compound & space group & method & result \\
\hline
BiSnSbO6 & P312 & r2SCAN & mean electron mass 0.46 m_e \\
BaPdSb & No. 187 & r2SCAN & energy of formation -1.03 eV/atom \\
CsLiBaH4 & I4mm & r2SCAN & calculated least direct gap 3.38 eV \\
NbSeF3 & R3m & r²SCAN+D4 & net moment 0.00 μB/atom \\